{"formula": "Ir4Fe3", "sg": "I4/mmm", "case": "Mössbauer hyperfine parameters of 193Ir", "xc": "r2SCAN", "mean isomer shift δ with respect to metallic iridium [mm/s]": 0.17}
{"formula": "LaRh2GeBi", "sg": "P4/nmm", "xc": "r2SCAN", "bulk resistivity times mean free path along the axis where the product is largest [×10⁻¹⁶ Ω m²]": 90.1}
{"formula": "Al2Pt2ZrMg", "sg": "P-3m1", "xc": "r2SCAN", "remark": "metallic, and in good metals electrons carry most of the heat", "ratio of bulk to shear moduli (K/G)": 2.65, "speed of longitudinal sound waves [km s⁻¹]": 4.82, "transverse speed of sound [km s⁻¹]": 2.41, "average speed of sound [km s⁻¹]": 2.71, "Debye temperature [K]": 315, "minimum phonon thermal conductivity [W/m·K]": 0.82}
{"formula": "CoMgSiO4 olivine", "xc": "r2SCAN+U", "density of states effective mass for electrons [m_0]": 14, "effective density of states in the conduction band at 300 K [cm⁻³]": 1.3e+21, "separation between the lowest conduction band and the next one of the same spin [eV]": 0.00, "mh* [m_0]": 4.9, "hole DOS effective mass [m_0]": 4.2, "effective density of states in the valence band at 300 K [cm⁻³]": 2.2e+20}
{"formula": "Eu7H12Br2", "sg": "P-6", "xc": "r2SCAN shifted to the HSE06 gap", "RI (long-wavelength limit)": 2.30, "ε∞": 5.31, "index of refraction n for 589 nm light": 2.70, "double refraction at long wavelengths": 0.035, "birefringence value (Δn) at λ = 589 nm": 0.060, "lowest photon energy with direct absorption coefficient α_dir ≥ 1 μm⁻¹ [eV]": 2.40}
{"formula": "Sc2CSe", "sg": "P63/mmc", "xc": "r2SCAN", "absorptance averaged over the solar spectrum in the opaque limit [%]": 62, "VLT (10 nm film) [%]": 32, "width of the energy range where the principal components of Re ε differ in sign [eV]": 0.00, "average interband ε₂ between 800 and 2500 nm": 3.3}
{"formula": "Bi2Gd2O7", "sg": "Fd-3m", "case": "Mössbauer hyperfine parameters of 155Gd", "xc": "r2SCAN", "δ(Gd) relative to the SmPd3 source [mm/s]": 0.59, "Gd quadrupole interaction eQV_zz [mm/s]": -5.43, "principal EFG component Vzz at the Gd site [×10²¹ V/m²]": -12.3, "EFG asymmetry parameter η at the Gd site": 0.00}
{"formula": "MoWV", "sg": "C2/m", "xc": "r2SCAN", "calculated energy gap [eV]": 0.0}